DFT results

When substitutional Ag on the Nb site (Ag_{Nb}) in L10 IrNb (1 in 16) is calculated with r²SCAN+SOC, the substitutional energy is 1.89 eV.